Calculated properties

r2SCAN run on HfMnBi (space group P4/nmm), non-spin-polarized finished: ρ_calc = 12.25 g/cm³, cohesion energy = 3.81 eV per atom, DOS at E_F = 0.337 per eV per atom
r2SCAN run on ordered CuAlTe0.25S1.75 (space group Amm2), non-spin-polarized finished: ρ_calc = 3.84 g/cm³, cohesion energy = 4.17 eV per atom
r²SCAN+U run on Cr2W2O9 (space group R-3c) finished: ρ_calc = 7.44 g/cm³, energy above the convex hull of competing phases = 39 meV atom⁻¹
r2SCAN run on LaDyGe (space group I4/mmm) finished: ρ_calc = 7.30 g/cm³, energy above the convex hull of competing phases = 21 meV atom⁻¹, DOS at E_F = 0.68 per eV per atom
r²SCAN+U run on Zr10IrVO24 (space group P1) finished: ρ_calc = 6.12 g/cm³, energy above the convex hull of competing phases = 71 meV atom⁻¹
r²SCAN+U+rVV10 run on Cu2(HCO3)(NO3)3 (space group P21) finished: ρ_calc = 2.78 g/cm³, energy above the convex hull of competing phases = 22 meV atom⁻¹
r2SCAN run on ZrNb2C3 (space group C2/m) finished: ρ_calc = 7.35 g/cm³, energy above the convex hull of competing phases = 8 meV atom⁻¹, cohesion energy = 7.67 eV per atom, DOS at E_F = 0.29 per eV per atom
r2SCAN run on YbMg2N2 (space group P-3m1) finished: ρ_calc = 6.40 g/cm³, energy above the convex hull of competing phases = 116 meV atom⁻¹, cohesion energy = 3.99 eV per atom
r²SCAN+U run on Ca3V17O20 (space group R-3m) finished: ρ_calc = 5.16 g/cm³, energy above the convex hull of competing phases = 39 meV atom⁻¹
r²SCAN+U run on Y11MnW12O48 (space group P2/m) finished: ρ_calc = 7.17 g/cm³, energy above the convex hull of competing phases = 89 meV atom⁻¹
r2SCAN run on Tl6Ti5Nb7O30 (space group Cm) finished: ρ_calc = 6.04 g/cm³, energy above the convex hull of competing phases = 14 meV atom⁻¹, cohesion energy = 6.13 eV per atom, DOS at E_F = 0.13 per eV per atom
r2SCAN run on Zr4Fe7Si (space group R-3m) finished: ρ_calc = 7.31 g/cm³, energy above the convex hull of competing phases = 24 meV atom⁻¹, cohesion energy = 5.31 eV per atom, DOS at E_F = 0.55 per eV per atom
r²SCAN+rVV10 run on Ca2YAgAsBr5 (space group P-3m1) finished: ρ_calc = 4.24 g/cm³, energy above the convex hull of competing phases = 29 meV atom⁻¹, cohesion energy = 4.12 eV per atom
optB86b-vdW run on Cs2LiAlAs2 (space group Ibam) finished: ρ_calc = 4.36 g/cm³, energy above the convex hull of competing phases = -56 meV atom⁻¹
r2SCAN run on Pd6Pb2B (space group Fm-3m) finished: ρ_calc = 12.17 g/cm³, energy above the convex hull of competing phases = 21 meV atom⁻¹, cohesion energy = 4.32 eV per atom, DOS at E_F = 0.56 per eV per atom
r2SCAN run on K2Mo6N9 (space group P-62m) finished: ρ_calc = 6.30 g/cm³, energy above the convex hull of competing phases = 44 meV atom⁻¹, cohesion energy = 5.16 eV per atom, DOS at E_F = 0.26 per eV per atom
r²SCAN+rVV10 run on W2Re3O2N8H5 (space group Cm) finished: ρ_calc = 9.78 g/cm³, energy above the convex hull of competing phases = -24 meV atom⁻¹, cohesion energy = 5.48 eV per atom
r2SCAN run on HfMnSi (space group Pnma) finished: ρ_calc = 9.26 g/cm³, energy above the convex hull of competing phases = -89 meV atom⁻¹, cohesion energy = 5.48 eV per atom, DOS at E_F = 0.24 per eV per atom
r2SCAN run on Pd3Zn23 (space group P-6) finished: ρ_calc = 8.33 g/cm³, energy above the convex hull of competing phases = 14 meV atom⁻¹, cohesion energy = 1.96 eV per atom, DOS at E_F = 0.22 per eV per atom
r2SCAN run on Ca2Th3Ge3C (space group P63/mcm) finished: ρ_calc = 7.60 g/cm³, cohesion energy = 5.35 eV per atom, DOS at E_F = 0.178 per eV per atom
r2SCAN run on TiNb10VB24 (space group P-6m2) finished: ρ_calc = 6.54 g/cm³, energy above the convex hull of competing phases = 8 meV atom⁻¹, cohesion energy = 6.96 eV per atom, DOS at E_F = 0.31 per eV per atom
r²SCAN+rVV10 run on CsSc9Hf5S24 (space group P2/m) finished: ρ_calc = 3.63 g/cm³, cohesion energy = 5.77 eV per atom
r²SCAN+rVV10 run on Cs2Sr3Ti4O11F2 (space group Fmm2) finished: ρ_calc = 5.18 g/cm³, cohesion energy = 6.12 eV per atom
r²SCAN+D4 run on Lu2YC (space group Immm), non-spin-polarized finished: ρ_calc = 7.96 g/cm³, DOS at E_F = 1.068 per eV per atom